DFT results

Task: estimate the rSCAN result for CuAl3 [No. 123] (remark: doubtful: it includes the strain energy of another functional's geometry).
Answer: energy relative to the P-3m1 phase -71.18 meV atom⁻¹

Task: estimate the GFN1-xTB (tight binding) result for SnSi2 [No. 139].
Answer: energy relative to the P-3m1 phase 90.31 meV atom⁻¹

Q: What does PBE give for SiSn [P63mc]?
A: The energy relative to the P-3m1 phase is -82.94 meV atom⁻¹.

Q: What does rSCAN give for MoRu [No. 221] (remark: doubtful: it includes the strain energy of another functional's geometry)?
A: The energy relative to the P-3m1 phase is 160.9 meV atom⁻¹.

Q: What does rev-vdW-DF2 give for ordered Hg0.5Zn0.5Se [No. 160]?
A: The energy relative to the P-3m1 phase is -117.3 meV atom⁻¹.

Q: What does PBEsol give for α-NiS (P63/mmc symmetry prior to optimization) (remark: doubtful: it includes the strain energy of another functional's geometry)?
A: The energy relative to the P-3m1 phase is -0.03 meV atom⁻¹.

Task: estimate the r2SCAN+D3(BJ) result for BiSe [P21/c] (remark: doubtful: it includes the strain energy of another functional's geometry).
Answer: energy relative to the P-3m1 phase 148.5 meV atom⁻¹

Q: What does MS2 give for SbTe [No. 225] (R-3m symmetry prior to optimization) (remark: doubtful: it includes the strain energy of another functional's geometry)?
A: The energy relative to the P-3m1 phase is 101.7 meV atom⁻¹.

Q: What does PBE give for Ce2HfO6 [No. 139] (remark: doubtful: it includes the strain energy of another functional's geometry)?
A: The energy relative to the P-3m1 phase is 19.02 meV atom⁻¹.

Q: What does r2SCAN give for Li2MnF6 [P-31m] (remark: doubtful: it includes the strain energy of another functional's geometry)?
A: The energy relative to the P-3m1 phase is -14.22 meV atom⁻¹.

Task: estimate the MACE-MPA-0+D3(BJ) (machine-learned potential) result for monoclinic Y2O3 [C2/m].
Answer: energy relative to the P-3m1 phase -14.32 meV atom⁻¹

Task: estimate the LDA result for ScAlN2 [Pna21] (remark: doubtful: it includes the strain energy of another functional's geometry).
Answer: energy relative to the P-3m1 phase 64.97 meV atom⁻¹

Q: What does RPBE+D3 give for Li2AgF3 [No. 193] (remark: doubtful: it includes the strain energy of another functional's geometry)?
A: The energy relative to the P-3m1 phase is 46.19 meV atom⁻¹.

Q: What does PET-OMat-S (machine-learned potential) give for CdMnTe2 [No. 123] (remark: not the ground state)?
A: The energy relative to the P-3m1 phase is 30.66 meV atom⁻¹.

Task: estimate the LDA result for Au3In [P-6m2] (remark: doubtful: it includes the strain energy of another functional's geometry).
Answer: energy relative to the P-3m1 phase 3.59 meV atom⁻¹

Q: What does PET-OMAD-S (machine-learned potential) give for TiTa [No. 65]?
A: The energy relative to the P-3m1 phase is -81.59 meV atom⁻¹.